DFT results

crystal  symmetry  system  measured  method  remark  result
indium gallium aluminum nitride InGaAl2N4  #38  -  -  DFT (PBEsol)  -  G_VRH 90.87 GPa; polycrystalline Young's modulus (Hill) 232.9 GPa; polycrystalline Poisson's ratio ν (Hill average) 0.282; calculated Vickers hardness (empirical relation) 13.72 GPa; vL (polycrystal) 7.616 km s⁻¹
Ca-Pd compound Ca2Pd  #139  -  -  DFT (r2SCAN)  -  V/N 28 Å³/atom
barium lutetium oxide Ba2Lu2O5  #123  -3% biaxial strain in the (001) plane  -  DFT (r2SCAN)  -  E_strained − E_unstrained 24.04 meV per atom; ⟨σ∥⟩ (tension positive) -7.525 GPa
Al2GaAs2Sb  #6  -  -  mBJ  -  calculated smallest valence-to-conduction band gap at the same k-point 1.416 eV
Mg3PbSeTe3  #25  -  -  DFT (PBEsol)  -  calculated smallest valence-to-conduction band gap at the same k-point 1.809 eV
HfTiSi  I4/mmm  -  -  hybrid DFT (HSE06)  -  enthalpy of formation -0.8 eV atom⁻¹
calcium zinc phosphide CaZn2P2  #164  +1.5% uniaxial strain along [11-20]  -  GLLB-SC  -  calculated band gap 1.4 eV
barium gold thallium oxide Ba2AuTlO4  #123  on the lattice of Ba2AuInO4  -  hybrid DFT (HSE06)  doubtful  calculated smallest valence-to-conduction band gap at the same k-point 2.066 eV
CuAg2AsS4  #82  -  -  DFT (r2SCAN)  -  V/N 21 Å³/atom
lanthanum gold silicide LaAuSi  #47  on the lattice of LaZnSi  -  DFT (r2SCAN)  -  electron-phonon coupling strength λ 0.497; electron mean free path at room temperature 6.470 nm
Zr-Ga-Al compound ZrGaAl2  #139  -  -  DFT (r2SCAN)  -  enthalpy of formation -0.5 eV atom⁻¹
chalcopyrite AgGaS2  I-42d  -  band gap 2.75 eV (chalcopyrite)  evGW0@PBEsol  -  calculated band gap 2.2 eV
CaRbCO3F  #187  on the lattice of RbSrCO3F  -  DFT (r2SCAN)  -  lowest optical-branch frequency at the BZ center (negative for an imaginary mode) -96.15 cm-1; average ε∞ 2.294; long-wavelength refractive index n∞ averaged over polarisation directions 1.514; birefringence Δn (ne − no) -0.111
AlSr2O3H  #107  at 6 GPa  -  DFT (r2SCAN)  -  calculated band gap 4.3 eV
ordered Si0.5Ge0.5  #156  -  -  DFT (PBEsol)  -  calculated smallest valence-to-conduction band gap at the same k-point 0.734 eV
lanthanum aluminum silicide LaAl2Si2  #164  +2% biaxial strain in the (0001) plane  -  hybrid DFT (HSE06)  -  calculated band gap 0.0 eV